Crystal	Symmetry	System	Method	Remark	Ionization energy [eV]
Sb2OS2 (antimony oxysulfide)	Cmc21, no. 36	(110) facet, t_film = 11.1 Å	r2SCAN	-	5.79
WSTe	Imm2	sheet, 1 layer	optB88-vdW	-	5.06
LuSeO3F	P21/m, no. 11	(010) facet, t_film = 3.4 Å	r2SCAN	-	6.70
BaHfSe3	Cmcm	(110) surface, 10.0 Å film	PBEsol	-	5.15
CrPS4	C2/m	sheet, 1 layer	HSE06	-	6.64
Cs2PdHgCl6	I4/mmm, no. 139	(100) facet, t_film = 14.8 Å	HSE06	-	7.03
AlCl3 (aluminium trichloride)	R-3, no. 148	2D sheet, 2 monolayers	HSE06+D3	-	8.90
AcTlI	-	neutral I vacancy (V_{I}) in a sheet, 24-atom supercell	r2SCAN	doubtful	3.71
ZnO2 (zinc dioxide)	Pa-3, no. 205	(001) facet, t_film = 4.9 Å	HSE12	-	6.60
K2MnHgCl6	P-1, no. 2	(110) facet, t_film = 14.4 Å	GAM	not the ground state	6.63
NaAlH4 (sodium tetrahydroaluminate)	I41/a, no. 88	(101) facet, t_film = 4.5 Å	HSE06	-	7.25
Cs4RuO4	C2/m, no. 12	(010) facet, t_film = 13.2 Å	PBEsol	-	2.81